According to RPBE, H at the bcc Mo Σ9 (114)[11̄0] symmetric tilt GB (one solute atom per 0.84 nm²) (remark: the same calculation in r2SCAN missed its lab check) has a segregation energy from an interstitial site in bulk Mo (negative if bound) (most stable site) of -0.84 eV.